{"formula": "amorphous Si3N4 with 4.3 NH2 and 4.3 NH per nm²", "case": "reaction N-H* + AlCl3 → N-AlCl2* + HCl, 1.16 nm² cell, gas at 10 Pa", "xc": "transition-state theory on HSE06-D3(BJ)//r2SCAN+rVV10", "remark": "r2SCAN+rVV10 missed its lab check on sticking probabilities; its edge-sharing tetrahedra may be unusually reactive; one patch of a glass that a learned potential made; the adsorbed by-product has given its proton to another atom; the slab has a lower form", "log10 of the net rate per site in s⁻¹, ignoring competing reactions (150 °C)": -1.7, "log10 of the net rate per site in s⁻¹, ignoring competing reactions (250 °C)": 1.2, "log10 of the net rate per site in s⁻¹, ignoring competing reactions (350 °C)": 3.1, "log10 of the net rate per site in s⁻¹, ignoring competing reactions (450 °C)": 4.0}
{"formula": "a-TiO2 slab with 4.1 surface OH per nm²", "case": "reaction [C4H12NSi]* + Ru(tmm)(CO)3 → [C4H12NSi]Ru(tmm)(CO)2* + CO (Ru(tmm)(CO)3 = tricarbonyl(trimethylenemethane)ruthenium) at a full inhibitor layer of bis(dimethylamino)dimethylsilane (bound by SiMe2(NMe2)2 + H* → SiC4H12N* + C2H7N; 2.0 per nm²), less one molecule per cell,, 1.46 nm² cell, gas at 10 Pa", "xc": "transition-state theory on r2SCAN+rVV10", "remark": "not checked against measurements; an unconfirmed saddle; one patch of a glass that a learned potential made; with estimated vibrations", "log10 of the net rate per site in s⁻¹, ignoring competing reactions (150 °C)": -19.2, "log10 of the net rate per site in s⁻¹, ignoring competing reactions (250 °C)": -15.7, "log10 of the net rate per site in s⁻¹, ignoring competing reactions (350 °C)": -13.3}
{"formula": "W (110), bare", "case": "reaction Hf(NMe2)4 → Hf(NMe2)3* + NMe2* (Hf(NMe2)4 = tetrakis(dimethylamido)hafnium) at a full inhibitor layer of butyl(dimethylamino)dimethylsilane (bound by SiMe2(nBu)(NMe2) → SiC8H20N* + ½ H2; 2.0 per nm²), less one molecule per cell,, 1.48 nm² cell, gas at 10 Pa", "xc": "transition-state theory on r2SCAN+rVV10", "remark": "not checked against measurements; from a constrained structure, not a true saddle; the product can fall back, so it assumes a further step that takes 1 s; the top may be a constrained point on the way into the layer; with estimated vibrations", "log10 of the net rate per site in s⁻¹, ignoring competing reactions (150 °C)": 0.5, "log10 of the net rate per site in s⁻¹, ignoring competing reactions (250 °C)": -2.7, "log10 of the net rate per site in s⁻¹, ignoring competing reactions (350 °C)": -5.4}
{"formula": "amorphous Al2O3 with 7.2 OH per nm²", "case": "reaction O-H* + GaCl3 → O-GaCl2* + HCl at a full inhibitor layer of (dimethylamino)trimethylsilane (bound by SiMe3(NMe2) + H* → SiC3H9* + C2H7N; 2.7 per nm²), 1.11 nm² cell, gas at 10 Pa", "xc": "transition-state theory on ωB97M-V//r2SCAN+rVV10", "remark": "not checked against measurements; one patch of a glass that a learned potential made; the slab has a lower form; with estimated vibrations", "log10 of the net rate per site in s⁻¹, ignoring competing reactions (150 °C)": -2.3, "log10 of the net rate per site in s⁻¹, ignoring competing reactions (250 °C)": 0.5, "log10 of the net rate per site in s⁻¹, ignoring competing reactions (350 °C)": 0.7}
{"formula": "hydroxylated m-ZrO2(-111) surface (4.5 bridging OH/nm²)", "case": "reaction MoCl5 → MoCl4* + Cl* at a full inhibitor layer of trimethoxy(propyl)silane (bound by Si(nPr)(OMe)3 + H* → SiC5H13O2* + CH4O; 2.3 per nm²), 1.33 nm² cell, gas at 10 Pa", "xc": "transition-state theory on rev-vdW-DF2//r2SCAN+rVV10", "remark": "not checked against measurements; a higher saddle may lie on the way; a surface atom is drawn up, over an unknown barrier; from a constrained structure, not a true saddle; other bonds change too; with estimated vibrations", "log10 of the net rate per site in s⁻¹, ignoring competing reactions (250 °C)": -26.3, "log10 of the net rate per site in s⁻¹, ignoring competing reactions (400 °C)": -20.6, "log10 of the net rate per site in s⁻¹, ignoring competing reactions (550 °C)": -16.9}
{"formula": "amorphous SiO2 with 4.1 OH per nm²", "case": "reaction [C2H3O2]* + AlMe2(OiPr) → Me* + [C2H3O2]AlMe(OiPr) (AlMe2(OiPr) = isopropoxodimethylaluminium) at a full inhibitor layer of acetic acid (bound by AcOH + OH* → C2H3O2* + H2O; 3.4 per nm²), less one molecule per cell,, 1.45 nm² cell, gas at 10 Pa", "xc": "transition-state theory on HSE06-D3(BJ)//r2SCAN+rVV10", "remark": "not checked against measurements; a higher saddle may lie on the way; an unconfirmed saddle; one patch of a glass that a learned potential made; the slab has a lower form; with estimated vibrations", "log10 of the net rate per site in s⁻¹, ignoring competing reactions (150 °C)": -6.9, "log10 of the net rate per site in s⁻¹, ignoring competing reactions (250 °C)": -5.9, "log10 of the net rate per site in s⁻¹, ignoring competing reactions (350 °C)": -5.4}
{"formula": "a-HfO2 slab with 6.7 surface OH per nm²", "case": "reaction MoCl5 → MoCl4* + Cl* at a full inhibitor layer of aniline (bound by aniline + OH* → C6H6N* + H2O; 4.2 per nm²), 1.19 nm² cell, gas at 10 Pa", "xc": "transition-state theory on HSE06-D3(BJ)//r2SCAN+rVV10", "remark": "not checked against measurements; a surface atom is drawn up, over an unknown barrier; an unconfirmed saddle; one patch of a glass that a learned potential made; the adsorbed precursor is ionized, so this holds only at about one per cell; the product can fall back, so it assumes a further step that takes 1 s; with estimated vibrations", "log10 of the net rate per site in s⁻¹, ignoring competing reactions (250 °C)": -11.2, "log10 of the net rate per site in s⁻¹, ignoring competing reactions (400 °C)": -11.8, "log10 of the net rate per site in s⁻¹, ignoring competing reactions (550 °C)": -12.2}
{"formula": "Ru (0001), bare", "case": "reaction Ru(EtCp)2 → C14H17Ru* + H* (by C-H scission; Ru(EtCp)2 = bis(ethylcyclopentadienyl)ruthenium) at a full inhibitor layer of 1-hexyne (bound by BuCCH → C6H9* + ½ H2; 6.3 per nm²), 1.57 nm² cell, gas at 10 Pa", "xc": "transition-state theory on rev-vdW-DF2//r2SCAN+rVV10", "remark": "not checked against measurements; a surface atom is drawn up, over an unknown barrier; from a constrained structure, not a true saddle; the final products' energy is unknown; with estimated vibrations", "log10 of the net rate per site in s⁻¹, ignoring competing reactions (150 °C)": -59.7, "log10 of the net rate per site in s⁻¹, ignoring competing reactions (250 °C)": -48.6, "log10 of the net rate per site in s⁻¹, ignoring competing reactions (350 °C)": -41.0}
{"formula": "clean TiN(100)", "case": "reaction BuCCH → C6H10* (in which its C bonds to the surface's N; BuCCH = 1-hexyne), 1.16 nm² cell, gas at 10 Pa", "xc": "transition-state theory on rev-vdW-DF2//r2SCAN+rVV10", "remark": "this method missed its lab check on sticking probabilities; the product can fall back, so it assumes a further step that takes 1 s; with estimated vibrations", "log10 of the net rate per site in s⁻¹, ignoring competing reactions (150 °C)": -3.8, "log10 of the net rate per site in s⁻¹, ignoring competing reactions (250 °C)": -5.7, "log10 of the net rate per site in s⁻¹, ignoring competing reactions (350 °C)": -7.0, "log10 of the net rate per site in s⁻¹, ignoring competing reactions (450 °C)": -7.9}
{"formula": "Mo (110), bare", "case": "reaction HfCp(OMe)3 → C8H13HfO3* + H* (by C-H scission; HfCp(OMe)3 = (cyclopentadienyl)trimethoxohafnium), 1.12 nm² cell, gas at 10 Pa", "xc": "transition-state theory on rev-vdW-DF2//r2SCAN+rVV10", "remark": "this method missed its lab check on sticking probabilities", "log10 of the net rate per site in s⁻¹, ignoring competing reactions (150 °C)": 4.1, "log10 of the net rate per site in s⁻¹, ignoring competing reactions (250 °C)": 4.1, "log10 of the net rate per site in s⁻¹, ignoring competing reactions (350 °C)": 4.1, "log10 of the net rate per site in s⁻¹, ignoring competing reactions (450 °C)": 4.0}
{"formula": "Cu (111), bare", "case": "reaction RuCp2 → C10H9Ru* + H* (by C-H scission; RuCp2 = bis(cyclopentadienyl)ruthenium) at a full inhibitor layer of butylphosphonic acid (bound by BuPO3H2 → PC4H10O3* + ½ H2; 5.4 per nm²), less one molecule per cell,, 1.48 nm² cell, gas at 10 Pa", "xc": "transition-state theory on rev-vdW-DF2//r2SCAN+rVV10", "remark": "not checked against measurements; a higher saddle may lie on the way; an unconfirmed saddle; assumes that the H is carried off; the inhibitors move aside, over an unknown barrier; the reference layer relaxed to a lower form; with estimated vibrations", "log10 of the net rate per site in s⁻¹, ignoring competing reactions (150 °C)": -41.4, "log10 of the net rate per site in s⁻¹, ignoring competing reactions (250 °C)": -33.5, "log10 of the net rate per site in s⁻¹, ignoring competing reactions (350 °C)": -28.0}